monoclinic HfO2 (P21/c), Ru on Hf's site, in its lowest form at each charge by DFT (r2SCAN) (remark: the supercell may bias an open shell's anisotropy; not checked against measurements) => minimum principal component of the elastic dipole tensor for q = 0 (positive = expansive) -9.3 eV, second-largest principal component of the elastic dipole tensor for charge state 0 (positive if the defect expands the lattice) -1.5 eV, largest principal value of the elastic dipole tensor in charge state 0 (positive for lattice expansion) 1.4 eV
4H-SiC, B-B pair (B(C)–B(Si)), ground-state structure at each charge state q by hybrid DFT (HSE06) (remark: the pair may not be bound; not checked against measurements) => lowest principal value of the elastic dipole tensor for q = -2, EF = E_VBM (positive = expansive) -4.2 eV, intermediate principal component of the defect elastic dipole in charge state -2, Fermi energy at the valence-band maximum, positive for a defect that expands the host -3.6 eV, highest elastic dipole principal value for the defect with charge -2, Fermi level at the top of the valence band (expansion positive) 4.2 eV